DFT results

Task: estimate the rev-vdW-DF2 result for SiHCl₃* scission to SiHCl₂* + Cl* over Ni-terminated δ-phase Ni₂Si (100) (lattice axes b < a < c) carrying 5.7 preadsorbed CO per nm² (surface cell area 1.05 nm²) (remark: the saddle has no imaginary mode on a rigid slab; the layer rearranges into a higher form than its reference, and a lower one may exist; the barrier may be too low, as DFT didn't follow the whole path).
Answer: silicon-chlorine distance in the activated complex (bond being broken) 3.11 angstrom, net charge on the adsorbate at the saddle point (Bader partitioning) -0.46 e and zero-point vibrational energy correction to the forward reaction barrier 0.00 eV

Q: What does rev-vdW-DF2 give for the reaction SiH3Cl* → SiH3* + Cl* on Si-terminated tetragonal MoSi2(112) precovered with 8.1 Cl per nm² (1.24 nm² cell) (remark: the layer has a lower arrangement that the search missed; the surface itself rearranges; may include a further rebuilding of the surface)?
A: The silicon-chlorine distance in the activated complex (bond being broken) is 2.54 angstrom, the magnitude of the imaginary vibrational wavenumber at the saddle point, slab kept rigid is 211 cm⁻¹, the net charge on the adsorbate at the saddle point (Bader partitioning) is -0.19 e and the zero-point vibrational energy correction to the forward reaction barrier is -0.03 eV.

Task: estimate the rev-vdW-DF2 result for SiH₂Cl₂* → SiH₂Cl* + Cl* on NiSi(111) (Ni/Si-terminated) with 1.9 nm⁻² of preadsorbed N,N'-dimethylacetamidinate (1.54 nm² cell, Me-amd: N,N'-dimethylacetamidinate) (remark: the search may have missed a lower arrangement of the layer; getting through the layer probably has a higher barrier; an earlier saddle may be higher).
Answer: silicon-chlorine distance in the activated complex (bond being broken) 3.40 angstrom, magnitude of the imaginary vibrational wavenumber at the saddle point, slab kept rigid 74 cm⁻¹, net charge on the adsorbate at the saddle point (Bader partitioning) -0.92 e and zero-point vibrational energy correction to the forward reaction barrier -0.02 eV